Simulation summary

[r²SCAN+rVV10] orthorhombic AgMgSnSe4 in Imma, No. 74: EFG V_zz (Sn) = -8.75 ×10²¹ V/m², Sn quadrupolar asymmetry parameter η_Q = 0.49
[r²SCAN+rVV10] Na2BiNpSe4 in P2/m: EFG V_zz (Bi) = 6.96 ×10²¹ V/m², Bi quadrupolar asymmetry parameter η_Q = 0.30, absolute value of the nuclear quadrupole coupling constant of bismuth = 71.1 MHz, highest nuclear quadrupole resonance frequency of bismuth = 11.8 MHz